Calculated properties

Crystal & Symmetry & System & Method & Displacement of H from the lattice site [Å] \\
\hline
α-Al2O3 & R-3c & H on O's site, charge +1 & DFT-r2SCAN & 0.12 \\